First-principles data

| Crystal | System | Theory | Remark | Hill bulk modulus [GPa] | Hill shear modulus [GPa] |
|---|---|---|---|---|---|
| HfO2:Sc,W (12.5 and 6.25 cat%, respectively) in the monoclinic P21/c phase | stress-free, one quasi-random Hf26Sc4W2O64 cell | r2SCAN+rVV10 | not checked against measurements | 180 | 99 |